formula, symmetry, system, method, E_surf [J/m^2]
AuGa, Pnma, (210) surface, GGA-PBEsol, 0.93